DFT results

When a Ga atom (bonded to 4 O at 1.83 to 1.94 Å; 2.8 Å from the defect's centre; 4.4 Å into the amorphous InGaZn4O7 from the interface) at an O vacancy (charge +2; 2.7 Å into the amorphous InGaZn4O7 from the interface) in a stack of amorphous HfO2 on amorphous InGaZn4O7 is calculated with r2SCAN ΔSCF on HSE06 geometries (remark: atoms' shifts narrowly missed their lab check; one small model of the interface; includes a wider rearrangement of the stack), the Ga 2p core-level shift relative to the same atom in the defect-free structure is 0.28 eV.

We ran r2SCAN on an O atom (bonded to 4 Zn; 3.08 Å from the defect) at interstitial H (charge -1; as H on metal; nearest metals Zn at 1.6 Å, Ga at 2.2 Å, Ga at 2.6 Å, Ga at 3.0 Å and Zn at 3.1 Å) in amorphous In-Ga-Zn oxide (In:Ga:Zn = 1:1:4) (remark: such values missed their lab check; a learned potential made the glass; usually not the lowest form at this charge; includes a lasting rearrangement of the glass) and found that its ¹⁷O C_Q is -2.37 MHz and its quadrupolar asymmetry parameter η_Q is 0.55.

We ran r2SCAN ΔSCF on r2SCAN+rVV10 geometries on a C atom (bonded to 3 H and C; one of 2 alike) of intact adsorbed acetylacetone (enol) on clean AlN(101̄0) surface (coverage 1.08 per nm²) (remark: not checked against measurements; at best metastable, as a reacted form is lower) and found that its core-level C 1s binding-energy shift relative to C bonded to 3 H and C in gaseous Hacac, a mean over 2 such atoms is -0.96 eV, its initial-state part of the C 1s shift (relative to C bonded to 3 H and C in gaseous Hacac, a mean over 2 such atoms) is 0.13 eV and its final-state (screening) part of the C 1s shift (relative to C bonded to 3 H and C in gaseous Hacac, a mean over 2 such atoms) is -1.09 eV.

When Ga substituting for Mg (Ga_Mg) in periclase (MgO) (net spin 0 μB at charge +1 and 1 μB at charge 0) is calculated with HISS (remark: one charge is never the lowest (negative U); from an extrapolated curve; such values missed their lab check), the energy released on relaxing charge state 0 from the equilibrium geometry of charge state +1 to its own is 1.86 eV and the Huang-Rhys parameter for charge state 0, from the relaxed geometry of charge state +1 is 26.

We ran optB88-vdW on rev-vdW-DF2 geometries on an ordered monolayer of the thiol C11H22S (R-SH → RS* + ½ H2, R = undec-10-enyl) on bare Al(111) (4.84 molecules per nm², 1 per cell) (remark: this kind of calculation missed its lab check; such changes were mostly too negative; noisy by about 0.05 eV; a thicker slab binds a little more weakly) and found that its ΔWF upon coating is -0.59 eV.

When an In atom (bonded to 4 O; 3.43 Å from the defect) at an O vacancy (charge +2; the missing O was bonded to 2 In and 2 Zn; nearest metals Zn at 2.2 Å, In at 2.3 Å, In at 2.5 Å, Zn at 2.5 Å and In at 3.4 Å) in amorphous mixed oxide of indium, gallium and zinc in the atomic proportions 10:1:1 is calculated with LAK on r2SCAN geometries (remark: such values missed their lab check, which had only other elements; a learned potential made the glass), the ¹¹⁵In quadrupolar coupling constant C_Q is -279 MHz.

We ran ωB97M-V//ωB97X-D3(BJ) on the reactant complex of the gas-phase abstraction RhH(CO)4 + F → Rh(CO)4 + HF (doublet) (remark: not checked against measurements) and found that its relative enthalpy at 298 K (vs. separated reactants) is -175.5 kJ mol⁻¹.

When a Ga atom (bonded to 4 O; 3.06 Å from the defect) at an O vacancy (charge +2; the missing O was bonded to 2 In and 1 Ga; nearest metals In at 2.3 Å, Ga at 2.7 Å, In at 2.8 Å, Ga at 3.1 Å and Ga at 3.3 Å) in amorphous In-Ga-Zn oxide (In:Ga:Zn = 1:4:1) is calculated with r2SCAN (remark: such values missed their lab check; a learned potential made the glass), the ⁷¹Ga quadrupolar coupling constant C_Q is 15.7 MHz and the quadrupolar asymmetry parameter η_Q is 0.28.

We ran r2SCAN molecular dynamics on a recoiling Si atom in Si2N2O (sinoite structure, axes c < b < a, bonded to 3 N and 1 O, 200-atom cell at 0 K, kicked along [-0.32 1 -0.84], 36° from pointing at a bonded neighbour, on a line that passes 1.0 Å from the O atom 3.6 Å ahead) and found that its peak kinetic energy of any non-PKA atom (32.6 eV recoil) is 5.8 eV, its peak kinetic energy of any non-PKA atom (35.7 eV recoil) is 6.2 eV, its peak kinetic energy of any non-PKA atom (42.8 eV recoil) is 7.0 eV, its peak kinetic energy of any non-PKA atom (51.4 eV recoil) is 7.8 eV, its peak kinetic energy of any non-PKA atom (56.3 eV recoil) is 8.2 eV and its peak kinetic energy of any non-PKA atom (61.6 eV recoil) is 8.6 eV.

When an O atom (bonded to 2 In and 1 Zn; 2.89 Å from the defect) at an O vacancy (charge 0; the missing O was bonded to 1 In, 1 Ga and 1 Zn; nearest metals Ga at 1.6 Å, In at 1.6 Å, Zn at 2.0 Å, In at 3.3 Å and Zn at 3.4 Å) in amorphous mixed oxide of indium, gallium and zinc in the atomic proportions 2:1:2 is calculated with r2SCAN (remark: not checked against measurements; a learned potential made the glass; with the core hole its sign may differ), the initial-state O 1s core-level binding energy shift relative to the O average in the defect-free film is 0.36 eV and the O 1s binding energy shift in the initial-state approximation, relative to the same atom without the defect is 0.24 eV.

We ran optB88-vdW//rev-vdW-DF2 on MoO₂I₂ adsorbed on Mo(110) with a precoverage of 10.7 NH nm⁻² (1.12 nm² cell) (remark: the same calculation in rev-vdW-DF2 missed its lab check on clean surfaces; the layer rearranges into a higher form than its reference, and a lower one may exist; it may split as it lands) and found that its weakening of adsorption relative to the clean surface (positive if weaker) is 3.15 eV.

When a Ga atom (neighbours O at 1.80, 1.85 and 1.90 Å; H at 1.66 Å; nearest metal Ga at 3.07 Å; 1.66 Å from the defect) at an O vacancy holding one H (charge +1; as H on metal; the missing O was bonded to 1 In and 2 Ga; nearest metals Ga at 1.7 Å, In at 2.2 Å, Ga at 2.4 Å, In at 3.2 Å and Ga at 3.6 Å) in amorphous oxide of In and Ga in the atomic ratio 1:2 is calculated with HSE06 ΔSCF on r2SCAN geometries (remark: not checked against measurements; a learned potential made the glass; without the cell's charged background, about 0.2 eV higher per unit of positive charge), the gallium 2p core-level binding energy minus its mean value in the film without defects is 0.41 eV.

We ran r2SCAN+rVV10 on anatase TiO2 with 1 Zn for Ti and 1 W for Ti in 16 formula units (lowest arrangement found, stress-free, space group Pmm2, the ideal anatase cell's axes a ≤ b) (remark: not checked against measurements) and found that its lattice constant a is 3.778 Å, its b-axis lattice constant is 3.788 Å, its unit-cell edge length c is 9.591 Å and its V_f.u. is 34.32 Å3.

We ran transition-state theory on rev-vdW-DF2//r2SCAN+rVV10 on the reaction PH2* → PH* + H* (decomposition of an adsorbed fragment; the group's H moves to a surface C atom that is bonded to its site) at two bonded surface atoms (C-PH2 and bare C) on otherwise H-terminated (110) face of diamond (1.07 nm² cell) (remark: r2SCAN+rVV10 missed its lab check on barriers) and found that its lg(k/s⁻¹) for passage through the transition state at 700 °C is 10.1, its lg(k/s⁻¹) for passage through the transition state at 900 °C is 10.6 and its lg(k/s⁻¹) for passage through the transition state at 1100 °C is 11.0.

When a C atom (in C3H9Si; bonded to 3 H and Si; one of 3 alike) of the adsorbed product of the step O-H* + SiMe3(NMe2) → O-SiMe3* + HNMe2 on hydroxylated (11̄02)-oriented α-Al₂O₃ slab with 4.1 singly coordinated and 4.1 bridging OH groups per nm² (coverage 0.82 per nm²) is calculated with r2SCAN ΔSCF on r2SCAN+rVV10 geometries (remark: not checked against measurements; the product may have lower forms), the initial-state contribution to the C 1s core-level shift relative to C bonded to 3 H and Si in gas-phase SiMe3(NMe2) is -0.20 eV.

We ran HSE06 at r2SCAN's lattice on a N–Al defect pair (N_O–Al_Ti) in anatase TiO₂ (charge +1, C1 but nearly Cs symmetry) and found that its d(N–O) at the defect is 1.323 Å and its average distance between the defect Al atom and 2 neighboring O atoms is 1.778 Å.